DFT (PBEsol) gives the band of the symmetric C-H stretch of CH3 bonded to Si (3 modes per cell) at the reacting site after the step O-H* + SiMe3(NMe2) → O-SiMe3* + HNMe2 on alpha-cristobalite SiO2 (101) surface carrying 4.9 × 10¹⁴ single silanols/cm² (1.6 nm² cell) (remark: such values missed their lab check in r2SCAN+rVV10; the product may have lower forms) a harmonic wavenumber (intensity-weighted mean) of 2933 cm-1.